Ba$_{2}$Zn$_{4}$AlGaSn$_{2}$ (space group #38) by BEEF-vdW → enthalpy of formation -0.36 eV atom⁻¹
Ag3VTe4 (space group P-43m) by PBEsol → VRH shear modulus G 8.48 GPa, Hill-averaged Young's modulus 22.48 GPa, stiffness matrix element C11 38.22 GPa, stiffness matrix element C12 13.14 GPa, stiffness matrix element C44 6.49 GPa, Γ-point frequency of the computational cell's topmost phonon branch 256.3 cm⁻¹
CdAl2S4 (space group P-42m) by r2SCAN → enthalpy of formation -1.16 eV atom⁻¹
Sm$_{2}$Rh$_{6}$BC (space group #225) by PBEsol (remark: without LO-TO splitting) → highest-frequency Γ mode without LO–TO splitting 619 cm⁻¹
Heusler HfCo2Sn (space group Fm-3m) by HSE06 → enthalpy of formation -0.52 eV atom⁻¹
RaSrMgMoO6 (space group F-43m) by r2SCAN → conduction-band effective mass 1.12 mₑ
Ba$_{3}$MgCd$_{2}$O$_{6}$ (space group #5) by PBEsol → static k value 17.0
Sn$_{3}$S$_{2}$Se$_{4}$ (space group #8) by rVV10 (remark: doubtful) → conduction-band effective mass 0.29 mₑ
Ga2Al3P4As (space group Imm2) by SevenNet-0 (machine-learned potential) (remark: without LO-TO splitting) → highest-frequency Γ mode without LO–TO splitting 401 cm⁻¹
CaCd$_{2}$C$_{3}$N$_{6}$ (space group #12) by PBEsol (remark: doubtful: it relaxed to a cell whose proportions differ from the given one's by over 8%) → volume 13.5 Å3/atom
NbMoPd (space group #129), +2% biaxial strain in (001), no Poisson relaxation by PBEsol+SOC → calculated bandgap 0.00 eV
Nb$_{2}$IrPt$_{5}$ (space group #139) by r2SCAN → near-Fermi-level density of states (DOS, window half-width ≈ 0.4 eV) 0.871 states/eV per atom, Γ-point frequency of the computational cell's topmost phonon branch 171.1 cm⁻¹, mixing enthalpy with respect to Pm$\bar{3}$m NbIr$_{3}$ and Pm$\bar{3}$m NbPt$_{3}$ -9.026 meV/atom
Sr2SiN2F2 (space group P-3m1) by r2SCAN → calculated bandgap 1.81 eV
BaSr$_{2}$CaSe$_{4}$ (space group #10), -1% [100] uniaxial strain by HSE06 → volume 31.0 Å3/atom
CsTiO6Cl (space group P312), +2.4% biaxial strain in the (0001) plane, other dimensions held by LDA → total energy per atom referenced to zero strain 12.73 meV/atom, ⟨σ$_{∥}$⟩ (tension positive) 6.001 GPa
Ti6AgSn2 (space group P-62m) by PBEsol → volume 17.9 Å3/atom